DFT results

1. ordered InAs₀.₄Sb₀.₆ in Cm: HISS+SOC calculated HOMO-LUMO gap 0.192 eV
2. Ni₂AgIn in P6̄m2, Cu_{Ag} center (site 2 of 3), 1 in 9: r²SCAN lattice parameter a 5.053 Å, lattice parameter c 8.780 Å, average bond length at the dopant site (9 nearest neighbors) 2.679 Å, ΔV/V (per-atom volumes) -0.952 %
3. SrCuO₆I in P312: HSE electron effective mass 2.20 m₀
4. MgIr2Zn6, (11-20) film, about 7 Å thick ({10-10} on the underlying hexagonal axes), with In for the outermost Zn: GGA-PBEsol density of states N(E) averaged over approximately E_F ± 0.2 eV 0.413 states/eV per atom
5. ScNi₂Cu₄ in I4/mmm: r²SCAN lattice parameter a 6.101 Å, lattice parameter c 4.719 Å
6. RuPt₂Au in R3̄m: PET-OMAD-S (machine-learned potential) polycrystalline shear modulus in the Voigt-Reuss-Hill approximation 71.11 GPa, Young's modulus (Voigt–Reuss–Hill average) 194.4 GPa, elastic stiffness coefficient c11 373.0 GPa, elastic stiffness coefficient c12 207.3 GPa, elastic stiffness coefficient c13 166.3 GPa, elastic stiffness coefficient c33 363.1 GPa
7. ScHfSn, (100)-oriented film, about 8 Å thick ({110} on the underlying tetragonal axes), with Zr for the outermost Sc: r²SCAN calculated E_g 0.00 eV
8. Mg₈AuAl₂ in Immm: BEEF-vdW calculated E_g 0.00 eV